{"formula": "Cs2InAlCl6", "sg": "Fm-3m, no. 225", "xc": "r2SCAN+rVV10", "heat of formation [eV atom⁻¹]": -1.93}
{"formula": "CaIrAl", "sg": "Cmcm, no. 63", "xc": "r²SCAN", "heat of formation [eV atom⁻¹]": -0.72}
{"formula": "Cs2Sn2O3", "sg": "I2_13, no. 199", "xc": "r2SCAN+rVV10", "heat of formation [eV atom⁻¹]": -1.63}
{"formula": "ZnWN2", "sg": "P6_3/mmc, no. 194", "xc": "HSE", "heat of formation [eV atom⁻¹]": -0.32}
{"formula": "NaYPdSn", "sg": "F-43m, no. 216", "xc": "r²SCAN", "heat of formation [eV atom⁻¹]": -0.64}
{"formula": "LaC8", "sg": "P6/mmm, no. 191", "xc": "r²SCAN", "heat of formation [eV atom⁻¹]": -0.08}
{"formula": "Os2B3", "sg": "Cmcm, no. 63", "xc": "r²SCAN", "heat of formation [eV atom⁻¹]": 0.41}
{"formula": "Tb3Mg5Ni4H16", "sg": "R3, no. 146", "xc": "r²SCAN", "heat of formation [eV atom⁻¹]": -0.37}